r²SCAN gives trigonal Fe₂Ru₃Si (space group No. 164) a largest site-resolved magnetic moment of 3.21 μ_B, a saturation magnetization of 0.00 T, an abs((N_↑ − N_↓)/(N_↑ + N_↓)) at EF of 0.00 % and an energy of the lowest non-ferromagnetic order relative to the ferromagnetic state of -60 meV per magnetic atom.
r²SCAN gives La5YGe4 (space group I4/mcm) (remark: the magnetic order is undecided) a largest site-resolved magnetic moment of 0.10 μ_B, a saturation magnetization of 0.05 T, an abs((N_↑ − N_↓)/(N_↑ + N_↓)) at EF of 11 % and an energy of the lowest non-ferromagnetic order relative to the ferromagnetic state of 2 meV per magnetic atom.
r²SCAN predicts that tetragonal PaMoO₄ (space group No. 109) has a largest site-resolved magnetic moment of 1.56 μ_B, a saturation magnetization of 0.00 T and an energy of the lowest non-ferromagnetic order relative to the ferromagnetic state of -40 meV per magnetic atom.
r2SCAN+U gives Fe3RuO6 (space group Ia-3) (remark: the magnetic order is undecided) a largest site-resolved magnetic moment of 3.92 μ_B and a saturation magnetization of 0.00 T.
r2SCAN+U+rVV10 gives monoclinic Nb₂VO₇ (space group No. 4) (remark: the magnetic order is undecided) a largest site-resolved magnetic moment of 0.78 μ_B, a saturation magnetization of 0.10 T and an energy of the lowest non-ferromagnetic order relative to the ferromagnetic state of 0.0 meV per magnetic atom.
r2SCAN+U gives Ni3ZrO5 (space group Cm) a largest site-resolved magnetic moment of 1.66 μ_B, a saturation magnetization of 0.00 T and an energy of the lowest non-ferromagnetic order relative to the ferromagnetic state of -60 meV per magnetic atom.
r²SCAN predicts that orthorhombic BaTi₄Cu₂ (space group No. 63) (remark: the magnetic order is undecided) has a largest site-resolved magnetic moment of 0.33 μ_B, a saturation magnetization of 0.06 T and an abs((N_↑ − N_↓)/(N_↑ + N_↓)) at EF of 10 %.
r2SCAN+U+rVV10 gives monoclinic Co₂SnF₆ (space group No. 15) a largest site-resolved magnetic moment of 2.62 μ_B, a saturation magnetization of 0.00 T and an energy of the lowest non-ferromagnetic order relative to the ferromagnetic state of -11.2 meV per magnetic atom.
r²SCAN gives orthorhombic TaFe₇C (space group No. 65) a largest site-resolved magnetic moment of 2.79 μ_B, a saturation magnetization of 1.82 T, an abs((N_↑ − N_↓)/(N_↑ + N_↓)) at EF of 15 % and an energy of the lowest non-ferromagnetic order relative to the ferromagnetic state of 116 meV per magnetic atom.
r2SCAN+U gives orthorhombic Gd₃TiO₆ (space group No. 36) (remark: the magnetic order is undecided) a largest site-resolved magnetic moment of 6.86 μ_B, a saturation magnetization of 0.00 T and an energy of the lowest non-ferromagnetic order relative to the ferromagnetic state of -9 meV per magnetic atom.
r²SCAN predicts that cubic W₂Fe₂₁B₆ (space group No. 225) has a largest site-resolved magnetic moment of 3.11 μ_B, a saturation magnetization of 1.78 T, an abs((N_↑ − N_↓)/(N_↑ + N_↓)) at EF of 2 % and an energy of the lowest non-ferromagnetic order relative to the ferromagnetic state of 49 meV per magnetic atom.
r²SCAN predicts that monoclinic FeHf₂ZrN₅ (space group No. 12) has a largest site-resolved magnetic moment of 3.24 μ_B, a saturation magnetization of 0.00 T, an abs((N_↑ − N_↓)/(N_↑ + N_↓)) at EF of 0.00 % and an energy of the lowest non-ferromagnetic order relative to the ferromagnetic state of -477 meV per magnetic atom.
r²SCAN gives orthorhombic La₂PdIrO₆ (space group No. 46) a largest site-resolved magnetic moment of 0.49 μ_B, a saturation magnetization of 0.08 T, an abs((N_↑ − N_↓)/(N_↑ + N_↓)) at EF of 99 % and an energy of the lowest non-ferromagnetic order relative to the ferromagnetic state of 8 meV per magnetic atom.
r²SCAN gives tetragonal TiNb₃Fe₄Al₁₆ (space group No. 123) (remark: the magnetic order is undecided) a largest site-resolved magnetic moment of 2.44 μ_B, a saturation magnetization of 0.28 T, an abs((N_↑ − N_↓)/(N_↑ + N_↓)) at EF of 42 % and an energy of the lowest non-ferromagnetic order relative to the ferromagnetic state of -1 meV per magnetic atom.
r²SCAN predicts that rhombohedral LiTi₄V₃N₈ (space group No. 166) has a largest site-resolved magnetic moment of 1.30 μ_B, a saturation magnetization of 0.00 T, an abs((N_↑ − N_↓)/(N_↑ + N_↓)) at EF of 0.00 % and an energy of the lowest non-ferromagnetic order relative to the ferromagnetic state of -91 meV per magnetic atom.
r²SCAN gives tetragonal MnRuO₄ (space group No. 109) a largest site-resolved magnetic moment of 2.47 μ_B, a saturation magnetization of 0.00 T and an abs((N_↑ − N_↓)/(N_↑ + N_↓)) at EF of 0.00 %.
r2SCAN+U gives triclinic Ni₂InGaO₅ (space group No. 2) a largest site-resolved magnetic moment of 1.71 μ_B, a saturation magnetization of 0.12 T and an energy of the lowest non-ferromagnetic order relative to the ferromagnetic state of -26 meV per magnetic atom.
r²SCAN gives tetragonal Mn₃N (space group No. 115) a largest site-resolved magnetic moment of 3.36 μ_B, a saturation magnetization of 0.00 T, an abs((N_↑ − N_↓)/(N_↑ + N_↓)) at EF of 0.00 % and an energy of the lowest non-ferromagnetic order relative to the ferromagnetic state of -222 meV per magnetic atom.
r²SCAN predicts that cubic VRh (space group No. 221) has a largest site-resolved magnetic moment of 1.52 μ_B, a saturation magnetization of 0.82 T, an abs((N_↑ − N_↓)/(N_↑ + N_↓)) at EF of 77 % and an energy of the lowest non-ferromagnetic order relative to the ferromagnetic state of 13 meV per magnetic atom.
r²SCAN gives monoclinic Ni₂Pd₃Cu (space group No. 12) a largest site-resolved magnetic moment of 1.06 μ_B, a saturation magnetization of 0.40 T and an abs((N_↑ − N_↓)/(N_↑ + N_↓)) at EF of 61 %.
HSE gives hematite (iron sesquioxide) a largest site-resolved magnetic moment of 3.93 μ_B, a saturation magnetization of 0.00 T and an energy of the lowest non-ferromagnetic order relative to the ferromagnetic state of -245 meV per magnetic atom. As measured, it has an ordered moment of 5 μB (α, corundum, for Fe, approximate, neutron diffraction) and a saturation magnetisation of 0.00264 T (hematite (α), 297 K, synthetic, weak moment from spin canting).
r2SCAN+rVV10 gives CrTe3 (space group P-31m) a largest site-resolved magnetic moment of 3.20 μ_B, a saturation magnetization of 0.00 T and an energy of the lowest non-ferromagnetic order relative to the ferromagnetic state of -169.3 meV per magnetic atom.
r²SCAN predicts that orthorhombic Ca₂Au₂O₃ (space group No. 25) (remark: the magnetic order is undecided) has a largest site-resolved magnetic moment of 0.12 μ_B, a saturation magnetization of 0.00 T and an abs((N_↑ − N_↓)/(N_↑ + N_↓)) at EF of 20 %.
r²SCAN gives tetragonal MnAgAl₂ (space group No. 123) a largest site-resolved magnetic moment of 3.12 μ_B, a saturation magnetization of 0.00 T, an abs((N_↑ − N_↓)/(N_↑ + N_↓)) at EF of 0.00 % and an energy of the lowest non-ferromagnetic order relative to the ferromagnetic state of -25 meV per magnetic atom.